TaS2I2 (P-1) / r²SCAN+rVV10 / Ta-site Vzz 18.7 ×10²¹ V/m² / electric field gradient asymmetry η at the tantalum nucleus 0.21 / absolute value of the nuclear quadrupole coupling constant of tantalum 1433 MHz / position of the highest-frequency peak in the tantalum NQR spectrum 306 MHz
monoclinic lithium niobium oxide (Li₅NbO₅) (C2/c, no. 15) / r²SCAN shifted to the HSE06 gap / direct optical absorption onset E_onset at 1 μm⁻¹ 5.76 eV / calculated absorption onset relative to the band gap 0.22 eV / direct optical absorption onset E_onset at 10 μm⁻¹ 6.06 eV / direct absorption coefficient at 589 nm 0.00 per μm / theoretical maximum power conversion efficiency of a 0.5 μm thick solar cell from direct absorption 0.0 %